With PBEsol, we obtain for CeIrAl4Ga2 (P4/mmm) (remark: without LO-TO splitting) a highest-frequency Γ mode without LO–TO splitting of 356 cm^-1.
Calculations on Lu3CP (Cmcm) with PBEsol (remark: without LO-TO splitting) yield a highest-frequency Γ mode without LO–TO splitting of 482 cm^-1.
Calculations on HfZrO2Se2 (Pmm2) with PBEsol (remark: without LO-TO splitting) yield a highest-frequency Γ mode without LO–TO splitting of 474 cm^-1.
With PET-OMAD-S (machine-learned potential), we obtain for In3Ga2N5 (C2/m) (remark: without LO-TO splitting) a highest-frequency Γ mode without LO–TO splitting of 568 cm^-1.
With PBEsol, we obtain for OsCuO3 (R-3) (remark: without LO-TO splitting) a highest-frequency Γ mode without LO–TO splitting of 631 cm^-1.
With r2SCAN+D3(BJ), we obtain for Cu2RhI6 (R-3) (remark: without LO-TO splitting) a highest-frequency Γ mode without LO–TO splitting of 207 cm^-1.
Calculations on Zn2Cd2S3Se (Pmm2) with PBEsol (remark: without LO-TO splitting) yield a highest-frequency Γ mode without LO–TO splitting of 302 cm^-1.
Calculations on Cd2Hg2STe3 (P3m1) with Stillinger-Weber (force field) (remark: without LO-TO splitting) yield a highest-frequency Γ mode without LO–TO splitting of 314 cm^-1.